Calculated properties

| Compound | Symmetry | System | Method | Result |
|---|---|---|---|---|
| monoclinic Nb3ScO9 | No. 11 | - | DD-r²SCANH with spin-orbit coupling | excess of the least direct gap over the band gap by DD-r2SCANH 0.10 eV |
| tetragonal ordered AlAs0.5P0.5 | No. 115 | - | Boltzmann equation in r²SCAN | share of the lattice thermal conductivity that is tunnelling between modes at 300 K by the Boltzmann equation in r2SCAN 0.06 %; ratio of the best direction's lattice thermal conductivity to the worst's at 300 K by the Boltzmann equation in r2SCAN 1.28; lattice thermal conductivity in its worst direction at 300 K by the Boltzmann equation in r2SCAN 54.16 W/(m K); mean width of the phonons, as a share of their frequency, at 300 K by the Boltzmann equation in r2SCAN 0.34 %; mean lattice thermal conductivity at 300 K by the Boltzmann equation in r2SCAN 64.38 W/(m K); mean lattice thermal conductivity in r2SCAN at 300 K in grains of 20 nm 8.21 W/(m K) |
| Gd5Te7 | P-1 | (2-11) surface | r²SCAN | work function 3.70 eV |
| orthorhombic La2Ba2O5 | No. 64 | temperature: 300, mass of: Ba, mass: 87.6 | Boltzmann equation in r²SCAN, with Ba's mass set to 87.6 | mean lattice thermal conductivity at 300 K by the Boltzmann equation in r2SCAN, with one element's mass changed 1.80 W/(m K); lattice thermal conductivity in its best direction at 300 K by the Boltzmann equation in r2SCAN, with one element's mass changed 2.02 W/(m K); lattice thermal conductivity in its worst direction at 300 K by the Boltzmann equation in r2SCAN, with one element's mass changed 1.53 W/(m K); ratio of the best direction's lattice thermal conductivity to the worst's at 300 K by the Boltzmann equation in r2SCAN, with one element's mass changed 1.32; mean lattice thermal conductivity with one isotope of each element at 300 K by the Boltzmann equation in r2SCAN, with one element's mass changed 1.80 W/(m K); mean width of the phonons, as a share of their frequency, at 300 K by the Boltzmann equation in r2SCAN, with one element's mass changed 5.60 % |
| tetragonal Ga2TeS2 | No. 109 | - | r²SCAN+rVV10 | density 4.34 g/cm³; energy above competing phases -18 meV/atom; cohesive energy 3.63 eV/atom |
| monoclinic Al6Fe5Mn | No. 12 | double counting: fixed, bands: r2scan, kelvin: 600 | r²SCAN+DMFT at 600 K with a fixed double counting | resistivity's change with a tenth of the assumed scattering rate 50 % |
| tetragonal Co4TaYB4 | No. 123 | - | GGA-PBEsol | formation energy -0.59 eV/atom |
| orthorhombic magnesium orthovanadate (Mg3V2O8) | No. 64 | - | r²SCAN | lattice thermal conductivity along a at 300 K by the Boltzmann equation in r2SCAN 9.28 W/(m K); lattice thermal conductivity along b at 300 K by the Boltzmann equation in r2SCAN 8.66 W/(m K); lattice thermal conductivity along c at 300 K by the Boltzmann equation in r2SCAN 10.61 W/(m K); free path beyond which half of the heat is carried at 300 K by the Boltzmann equation in r2SCAN 51.2 nm; mean lattice thermal conductivity with one isotope of each element at 300 K by the Boltzmann equation in r2SCAN 9.57 W/(m K); share of the heat-carrying phonons' scattering that is by four-phonon collisions at 300 K by the Boltzmann equation in r2SCAN 3.3 % |
| orthorhombic Ir2YP | No. 62 | - | r²SCAN | net magnetic moment 0.00 μB/atom |
| monoclinic titanium tritelluride (TiTe3) | No. 11 | - | r²SCAN+rVV10 | formation energy -0.58 eV/atom |
| monoclinic Ir2Pr5O12 | No. 12 | - | r²SCAN | volume 15.1 Å³/atom |
| tetragonal HfLiON | No. 109 | - | r²SCAN, from the elastic constants | longitudinal sound speed of a polycrystal 6.02 km/s; shear sound speed of a polycrystal 3.53 km/s; Debye temperature from the elastic constants 514 K |